Simulation summary

[PBEsol on r2SCAN geometries] cubic Mo3Al in Pm-3n, Mo vacancy (V_Mo) diffusion, native-atom diffusion, not impurity diffusion (remark: not checked against measurements; an upper bound; activation energies built on it missed their lab check): migration energy for three-dimensional diffusion = 3.49 eV
[transition-state theory with Eckart tunneling on PBE0-D3(BJ)//ωB97X-D3(BJ)] Ru(CH2CHCH2)2 + CH3CH2I → Ru(CH2CHCH2)2(C2H5)I (gas phase, oxidative addition) (remark: the same calculation in ωB97M-V missed its lab check on rates; part of the path wasn't followed, so the barrier may be higher; overstated, as the saddle lies below the reactants; may be far slower at low pressure; backside and radical paths weren't searched): log₁₀[k∞(100 °C)/(cm³ molec⁻¹ s⁻¹)] = -10.1, log₁₀[k∞(200 °C)/(cm³ molec⁻¹ s⁻¹)] = -11.2, log₁₀[k∞(300 °C)/(cm³ molec⁻¹ s⁻¹)] = -12.0, log₁₀[k∞(400 °C)/(cm³ molec⁻¹ s⁻¹)] = -12.6
[PBE0-D3(BJ) on r2SCAN+rVV10 geometries] non-crystalline GeS2, one CH4 molecule, most stable site in a single supercell, center 3.28 Å from the nearest unperturbed host atom, shortest guest–host distance d(H–S) = 2.98 Å (remark: not checked against measurements; a learned potential made the glass): ΔE_sol (free gas → dissolved state, negative if exothermic) = -0.32 eV
[rev-vdW-DF2//r2SCAN+rVV10] Si(100)-(2×1), with one H on each dimer atom, etch step I(g) → I (on its neighbour Si and a further Si), with the surface's Si-Si parted (the first reaction of I• near the Si-Si back bond of (*Si)2(*SiH)SiI), 1.18 nm² cell (remark: r2SCAN+rVV10 missed its lab check on barriers; a barrierless path may exist; a lower path may exist; another bond may react more easily; semilocal DFT tends to lower or remove radicals' barriers; the gas has taken charge in one state, which semilocal DFT tends to put too low; the saddle may be that of another motion): E(TS) − E(adsorbed state) = 0.36 eV